Within GGA-PBE, Nb3CN2 in P-6m2 (-1.5% biaxial strain in the (0001) plane) is found to have an average DOS within approximately ±0.2 eV of the Fermi level of 0.401 states/eV per atom, a ΔE vs. the undeformed cell of 11.27 meV per atom and a mean biaxial stress (tension positive) of -10.97 GPa.

Within GGA-PBE, Pr2Mn3Sb4S12 in Cm, no. 8 is found to have a ΔHf of -1.1 eV/atom.

Within PET-MAD-S 1.6+D3(BJ) (machine-learned potential), marcasite-type ruthenium diantimonide in Pnnm, no. 58 (-1.2% biaxial strain parallel to (001)) is found to have a wavenumber of the lowest-lying optical phonon at the Brillouin zone centre (negative if imaginary) of 94.24 cm^-1.

Within GGA-PBEsol, K2BiSbO6 in R3, no. 146 (-4.5% biaxial strain parallel to (10-10)) is found to have a volume per atom of 16 Å³/atom.